First-principles data

Calculations on OsK$_{2}$O$_{4}$ (No. 189) with HSE06 hybrid DFT yield a magnetic moment of 0.0 μB per atom.
Calculations on LuCl3 (C2/m) with r2SCAN meta-GGA yield a magnetic moment of 0.0 μB per atom.